Computed values

Task: estimate the r²SCAN+U result for gallium tungsten molybdenum oxide (GaWMoO6) (Pc).
Answer: EFG tensor eigenvalue Vzz for Ga -3.63 ×10²¹ V/m², η of the EFG at Ga 0.94, Ga quadrupolar coupling magnitude 15.0 MHz, frequency of the uppermost Ga NQR line 8.53 MHz, EFG tensor eigenvalue Vzz for W -13.2 ×10²¹ V/m² and η of the EFG at W 0.34

Task: estimate the r²SCAN+U result for CaMnF5 (C2/c).
Answer: bulk modulus 75 GPa

Q: What does r²SCAN+U give for CrKCl2F (P4/mmm)?
A: The imaginary part of the interband dielectric function at 0.5 eV is 0.00, the imaginary part of the interband dielectric function at 0.75 eV is 0.00, the imaginary part of the interband dielectric function at 1 eV is 0.00, the imaginary part of the interband dielectric function at 1.25 eV is 0.05, the imaginary part of the interband dielectric function at 1.5 eV is 0.49 and the imaginary part of the interband dielectric function at 2 eV is 1.8.

Task: estimate the r²SCAN result for magnesium tin antimonide (Mg4SnSb) (P4/mmm).
Answer: ΔEf -0.24 eV per atom

Task: estimate the r²SCAN+U result for calcium aluminum chromium oxide (Ca2AlCrO5) (Ima2).
Answer: Al 3p orbital occupancy per atom 0.7, normalized first moment of the occupied Al 3p projected density of states about the VBM -4.83 eV, Cr 3d orbital occupancy per atom 4.1, normalized first moment of the occupied Cr 3d projected density of states about the VBM -2.58 eV, O 2p orbital occupancy per atom 5.2 and normalized first moment of the occupied O 2p projected density of states about the VBM -3.58 eV

Q: What does r²SCAN give for titanium indium oxide (Ti6In2O) (Fm-3m)?
A: The bulk-to-shear modulus ratio is 2.31, the longitudinal sound velocity is 5.91 km/s, the shear sound velocity is 3.10 km/s, the average sound speed v_avg is 3.46 km/s, the Debye temperature is 409 K and the κph,min is 1.1 W/m-K.

Task: estimate the r²SCAN result for sodium copper tin sulfide (NaCuSnS3) (P2_1/m).
Answer: ΔEf -0.69 eV per atom

Q: What does r²SCAN give for the Pt-Ag compound PtAg (P-6m2)?
A: The resistivity–mean free path product along the worst axis is 13.6 ×10⁻¹⁶ Ω m².